{"formula": "interstitial H near the interface of SiO2 on Si(001) (model 2)", "case": "0.1 Å into the Si from interface 1, bonded to 2 Si at charge +1, bonded to 1 Si at charge -1", "xc": "HISS", "remark": "one site in one model; a metastable level in HSE06; includes a wider rearrangement of the stack; its rebonding leaves an atom further out short of a bond; the same calculation in HSE06 missed its lab check", "(0/-1) charge transition level above the Si VBM [eV]": 0.99}
{"formula": "hydroxylated (0001) slab of wurtzite ZnO (bridging OH: 5.6 nm⁻²)", "case": "C atom (in CHO; bonded to H and O, and to O of the surface) of reacted HCOOH (split into OH (on Zn) and CHO (on O and Zn)), coverage = 0.92/nm2", "xc": "r2SCAN ΔSCF on r2SCAN+rVV10 geometries", "remark": "not checked against measurements; the slab has an unscreened polarization field; other products may be lower", "ΔBE_i(C 1s) vs. gas-phase HCOOH, C bonded to H and 2 O [eV]": -1.42}
{"formula": "Ni(CH₂CHCH₂)(N(CH₃)₂) + SiH₃CH₂CHCH₂ product channel of the gas-phase Ni(CH₂CHCH₂)₂ + SiH₃N(CH₃)₂ reaction", "xc": "transition-state theory with Eckart tunneling on ωB97M-V//ωB97X-D3(BJ) (ωB97X-V for some structures)", "remark": "not checked against measurements; another path may be far faster", "log10 k at 100 °C (high-pressure limit, k in cm³ molecule⁻¹ s⁻¹)": -33.7, "log10 k at 200 °C (high-pressure limit, k in cm³ molecule⁻¹ s⁻¹)": -30.0, "log10 k at 300 °C (high-pressure limit, k in cm³ molecule⁻¹ s⁻¹)": -27.6, "log10 k at 400 °C (high-pressure limit, k in cm³ molecule⁻¹ s⁻¹)": -25.9}
{"formula": "amorphous Al2O3 on amorphous In3GaZn2O8", "case": "O atom (bonded to 1 H at 0.97 Å and 2 In at 2.10 to 2.15 Å; bonded to the added H; 1.1 Å into the amorphous In3GaZn2O8 from the interface) at an O vacancy with added 2 H (charge +4; 2.3 Å into the amorphous In3GaZn2O8 from the interface) in a stack", "xc": "HSE06 ΔSCF", "remark": "atoms' shifts narrowly missed their lab check; one small model of the interface; includes a wider rearrangement of the stack; an unsure alignment; the passivant doesn't stay bonded at the defect; the defect has rebonded away from its first site", "O 1s CLS vs. mean BE inside defect-free a-In₃GaZn₂O₈ [eV]": 2.51}
{"formula": "ZnInGaO4", "sg": "R3m", "case": "Zr on Zn's site, ordered model, charge +2, no free-carrier scattering, 1e20 defects/cm³", "xc": "r2SCAN + T-matrix and Boltzmann transport", "remark": "this method missed its lab check on dopants that give free carriers; the real, disordered material conducts heat much less well", "average phonon-defect scattering rate at 1.5 THz due to the mass difference only [ns⁻¹]": 0.11}
{"formula": "interstitial H near the SiO₂/Si₀.₅Ge₀.₅(001) interface, with Si₀.₅Ge₀.₅ strained to match Si", "case": "z = 0.4 Å into a-SiO₂ (z = 0 at interface 2), nearest bonded atoms 1 Si at q = +1 and 1 Si at q = -1", "xc": "HISS", "remark": "one site in one model; includes a wider rearrangement of the stack; its rebonding leaves an atom further out short of a bond; its depth differs with its charge; the same calculation in HSE06 missed its lab check", "effective U for charge state 0 [eV]": 0.17}
{"formula": "c-boron nitride", "case": "Ti dopant on a B site, N↑ − N↓ equivalent to 1 μB at q = 0 and 2 μB at q = -1", "xc": "r²SCAN", "remark": "such barriers missed their lab check, and real ones can be far lower", "classical barrier for electron capture at charge state 0 (configuration-coordinate diagram) [eV]": 0.04, "non-radiative electron-capture barrier by Marcus theory, starting from charge state 0 [eV]": 0.04}
{"formula": "AlAs (F-43m) with C on 6.25% of the Al sites (1.4×10²¹ cm⁻³)", "case": "periodic array of neutral dopants, at the undoped r2SCAN lattice, no spin-orbit coupling", "xc": "r²SCAN", "remark": "not checked against measurements", "proportion of the CBM wavefunction residing on C [%]": 7.4, "conduction band edge spin splitting (minority minus majority) [eV]": 0.041}
{"formula": "amorphous Ga-Zn mixed oxide with a molar Ga-to-Zn ratio of 1:2", "case": "O atom (bonded to 1 Ga and 3 Zn; 3.09 Å from the defect) at an O vacancy holding two H (charge 0; as two H on metals; the missing O was bonded to 1 Ga and 3 Zn; nearest metals Ga at 1.7 Å, Zn at 2.2 Å, Zn at 2.4 Å, Zn at 2.5 Å and Zn at 3.3 Å)", "xc": "r²SCAN", "remark": "not checked against measurements; a learned potential made the glass; includes a lasting rearrangement of the glass; with the core hole its sign may differ", "O 1s XPS binding energy shift (initial-state approximation) referenced to the mean of all O sites in the defect-free film [eV]": 0.71, "initial-state ΔBE(O 1s) vs. the same atom without the defect [eV]": 0.35}
{"formula": "the gas-phase protolysis SiHI2OH + H2O → SiI2(OH)2 + H2", "xc": "ωB97M-V//ωB97X-D3(BJ)", "remark": "this method missed its lab check on activation energies", "Δ‡H at 298 K (singlet PES, referenced to separated reactants) [kJ mol⁻¹]": 126.2}
{"formula": "gas-phase silylation Ru(C2H5)Cp(CO)2 + SiH2Cl2 → Ru(SiHCl2)Cp(CO)2 + C2H6", "xc": "r2SCAN-D4//ωB97X-D3(BJ)", "remark": "not checked against measurements; part of the path wasn't followed, so the barrier may be higher; a lower saddle may exist", "Δ‡H at 298 K (singlet PES, referenced to separated reactants) [kJ mol⁻¹]": 149.0}
{"formula": "reaction of SiCl₄ with CH₃CH₂OH to form SiCl₃OCH₂CH₃ and HCl in the gas phase", "xc": "transition-state theory with Eckart tunneling on r2SCAN-D4//ωB97X-D3(BJ)", "remark": "the same calculation in ωB97M-V missed its lab check on rates; part of the path wasn't followed, so the barrier may be higher", "log10 k at 100 °C (high-pressure limit, k in cm³ molecule⁻¹ s⁻¹)": -22.3, "log10 k at 200 °C (high-pressure limit, k in cm³ molecule⁻¹ s⁻¹)": -20.7, "log10 k at 300 °C (high-pressure limit, k in cm³ molecule⁻¹ s⁻¹)": -19.6, "log10 k at 400 °C (high-pressure limit, k in cm³ molecule⁻¹ s⁻¹)": -18.8}